First-principles data

| compound | space group | functional | result |
|---|---|---|---|
| lanthanum beryllium titanium sulfide La$_3$BeTiS$_7$ | P6$_3$, hexagonal | DFT (r2SCAN) | field gradient Vzz (La) 12.0 ×10²¹ V/m²; field gradient's asymmetry (La) 0.30; quadrupole coupling size (La) 59.7 MHz; highest NQR line (La) 12.7 MHz; field gradient Vzz (Be) -0.008 ×10²¹ V/m²; field gradient's asymmetry (Be) 0.74 |
| cesium tin chloride CsSn$_2$Cl$_5$ | I4/mcm, tetragonal | r2SCAN+rVV10 | bulk over shear modulus 1.59; longitudinal sound speed 2.78 km/s; transverse sound speed 1.62 km/s; mean sound speed 1.80 km/s; Debye temperature 173 K; minimum lattice thermal conductivity 0.35 W/(m K) |
| strontium aluminum telluride SrAl$_2$Te$_4$ | P4/nbm, tetragonal | r2SCAN+rVV10 | mean Bader charge (Sr) 1.52 e; mean Bader charge (Al) 2.00 e; mean Bader charge (Te) -1.38 e |
| calcium nickel germanide Ca$_4$Ni$_4$Ge$_3$ | Cmcm, orthorhombic | DFT (r2SCAN) | formation energy -0.53 eV per atom |
| lithium copper plutonium sulfide Li$_2$Cu$_2$PuS$_4$ | C2/m, monoclinic | DFT (r2SCAN) | formation energy -1.19 eV per atom |
| NiLi$_2$P$_4$O$_{12}$ | Cc, monoclinic | r2SCAN+U | mean Bader basin volume (Li) 3.4 Å³; mean Bader basin volume (Ni) 8.8 Å³; mean Bader basin volume (P) 2.9 Å³; mean Bader basin volume (O) 15.9 Å³ |
| cobalt iron sulfide CoFeS$_4$ | P2$_1$/c, monoclinic | DFT (r2SCAN) | states at the Fermi level per eV per atom of its element (Co 3d) 0.56; states at the Fermi level per eV per atom of its element (Fe 3d) 0.35; states at the Fermi level per eV per atom of its element (S 3p) 0.13 |
| ScHfZrRh | P4mm | DFT (r2SCAN) | permittivity at 633 nm (ε1) -2.3; permittivity at 633 nm (ε2) 20 |
| Sc-Co-Ga compound Sc$_4$CoGa | C2/c, monoclinic | DFT (r2SCAN) | magnetic moment 0.25 μB per atom |
| In$_2$CdPo$_4$ | I-4, tetragonal | r2SCAN+rVV10 | electrons per atom (filled shells, Cd 4d) 10; band centre from the valence band top (filled shells, Cd 4d) -8.59 eV; electrons per atom (filled shells, In 5s) 1.2; band centre from the valence band top (filled shells, In 5s) -5.47 eV; electrons per atom (filled shells, In 5p) 1.7; band centre from the valence band top (filled shells, In 5p) -3.88 eV |
| In-Ga-Sn compound In$_2$GaSn$_3$ | C2/m, monoclinic | DFT (r2SCAN) | reflectance (450 nm) 90 %; reflectance (550 nm) 90 %; reflectance (633 nm) 90 %; reflectance (650 nm) 90 % |
| CaB$_9$N | R-3m, rhombohedral | DFT (r2SCAN) | bulk modulus 212 GPa |